compound & space group & system & method & remark & result \\
\hline
WNb₂Si₃C₆ & P3m1, trigonal & +2% strain along the [1-100] axis, no transverse cell relaxation & PET-OMAD-S (machine-learned potential) & - & energy relative to the unstrained cell 4.787 meV/atom; uniaxial stress, positive in tension 6.336 GPa \\
ordered Sr₀.₅Ca₀.₅NbO₃ & Pmn2₁, orthorhombic & uniaxial strain ∥ [010]: +2.25% & PET-OMat-S (machine-learned potential) & - & energy relative to the unstrained cell 3.162 meV/atom; uniaxial stress, positive in tension 3.459 GPa \\
In₃Pd₂ & P-3m1, trigonal & +1.2% (0001) biaxial strain & PBEsol & doubtful & energy relative to the unstrained cell 3.230 meV/atom \\
Ag₄Au₂PtNi & Pm, monoclinic & -3% (001) biaxial strain & EAM (force field) & - & energy relative to the unstrained cell 23.53 meV/atom; mean in-plane stress, positive in tension -8.500 GPa \\
Hf₅C₄O & R-3m, rhombohedral & -3% strain along the [11-20] axis, no transverse cell relaxation & r²SCAN & doubtful & energy relative to the unstrained cell 17.62 meV/atom \\
ordered In₀.₇₅Ga₀.₂₅As₀.₅Sb₀.₅ & Fmm2, orthorhombic & +1.5% (001) biaxial strain & PBEsol & - & energy relative to the unstrained cell 2.573 meV/atom; mean in-plane stress, positive in tension 0.999 GPa \\
Ca₃GeO₅ & P-43m, cubic & -1% (001) biaxial strain & PBEsol & - & energy relative to the unstrained cell 0.899 meV/atom; mean in-plane stress, positive in tension -0.908 GPa \\
SnAg₆SO₈ & I4₁/amd, tetragonal & +1% (110) biaxial strain & PBEsol & - & energy relative to the unstrained cell 0.598 meV/atom; mean in-plane stress, positive in tension 0.819 GPa \\
Al₂Ga₄As₃Sb₃ & P3m1, trigonal & -1.5% (0001) biaxial strain & PBEsol & - & energy relative to the unstrained cell 5.074 meV/atom; mean in-plane stress, positive in tension -2.071 GPa \\
Mo3S2Se4 & Cm & +2.25% biaxial strain in the (001) plane, other dimensions held & r2SCAN+D3(BJ) & - & energy relative to the unstrained cell 7.437 meV/atom; mean in-plane stress, positive in tension 2.726 GPa \\
polar orthorhombic zirconium oxide & - & +1.5% (010) biaxial strain & PET-MAD-S 1.6 (machine-learned potential) & - & energy relative to the unstrained cell 5.529 meV/atom; mean in-plane stress, positive in tension 4.980 GPa \\
D019 Fe3Ge & P63/mmc & +2.4% uniaxial strain along [0001], other dimensions held & PET-OMat-S (machine-learned potential) & - & energy relative to the unstrained cell 4.868 meV/atom; uniaxial stress, positive in tension 5.328 GPa \\
Ge₃SeTe₂ & Pmmn, orthorhombic & uniaxial strain ∥ [100]: +2.4% & PBEsol & - & energy relative to the unstrained cell 3.508 meV/atom; uniaxial stress, positive in tension 1.996 GPa \\
Hf2Ga3 & Cmcm & -0.75% uniaxial strain along [010] & PET-OMat-S (machine-learned potential) & - & energy relative to the unstrained cell 0.332 meV/atom; uniaxial stress, positive in tension -0.451 GPa \\
Hf₂GaRbO₆ & P4/mmm, tetragonal & +3% (110) biaxial strain & PBEsol & doubtful: two programs disagree under PBEsol & energy relative to the unstrained cell 24.11 meV/atom \\
NiCoFe₅ & Cm, monoclinic & -1.5% (100) biaxial strain & PET-OMat-S (machine-learned potential) & - & energy relative to the unstrained cell 4.215 meV/atom; mean in-plane stress, positive in tension -3.903 GPa \\
AlAu & P2₁/m, monoclinic & uniaxial strain ∥ [001]: +1.5% & PET-OMAD-S (machine-learned potential) & doubtful: it relaxed to a cell whose proportions differ from the given one's by over 8% & energy relative to the unstrained cell 0.468 meV/atom; uniaxial stress, positive in tension 0.599 GPa \\
AuIrS₄ & P2/m, monoclinic & +2.25% (001) biaxial strain & r²SCAN & - & energy relative to the unstrained cell 11.81 meV/atom; mean in-plane stress, positive in tension 4.276 GPa \\
Rh₅Ta & Cmmm, orthorhombic & +0.5% (010) biaxial strain & PET-OMat-S (machine-learned potential) & - & energy relative to the unstrained cell 0.828 meV/atom; mean in-plane stress, positive in tension 1.756 GPa \\
Pd₄RuFe₃Sc₈ & I4/mmm, tetragonal & +1% strain along the [001] axis, no transverse cell relaxation & PET-OMat-S (machine-learned potential) & - & energy relative to the unstrained cell 0.811 meV/atom; uniaxial stress, positive in tension 1.535 GPa \\
γ′-trinickel aluminide & - & +2% (001) biaxial strain & EAM (force field) & - & energy relative to the unstrained cell 2.262 meV/atom; mean in-plane stress, positive in tension 0.913 GPa \\
orthorhombic lanthanum tantalate & - & applied [001]–[100] shear of +0.75% & SevenNet-l3i5+D3(BJ) (machine-learned potential) & - & energy relative to the unstrained cell 0.218 meV/atom; shear stress 0.680 GPa \\
BiRhSe & P2₁3, cubic & (111) plane strained biaxially by +3%, remaining dimensions unchanged & HSE06 & doubtful: two programs disagree under PBEsol & energy relative to the unstrained cell 28.16 meV/atom \\
Pt₅TiP & P4/mmm, tetragonal & +3% (001) biaxial strain & PET-OMat-S (machine-learned potential) & - & energy relative to the unstrained cell 24.19 meV/atom; mean in-plane stress, positive in tension 8.160 GPa \\